## dissociation of adsorbed BI into adsorbed B and I on Cu(111)
RPBE//rev-vdW-DF2 results
remark: not checked against measurements
energy of reaction with all species adsorbed separately: 0.63 eV